DFT results

| formula | space group | case | theory | remark | result |
|---|---|---|---|---|---|
| Cu$_{4}$Ta$_{5}$Ge$_{4}$ | #2 | neutral antisite tantalum on the copper sublattice (Ta$_{Cu}$), 26 atoms/cell | DFT-PBEsol | doubtful: it relaxed to a cell whose proportions differ from the given one's by over 8% | density of states within about 0.4 eV of the Fermi level 0.373 states/eV per atom |
| MgCaSrPSb | #36 | neutral strontium vacancy defect (Vac$_{Sr}$), 30-atom supercell, referenced to the pure elements | DFT-HSE06 | doubtful: it includes the strain energy of another functional's geometry | defect formation energy 4.96 eV |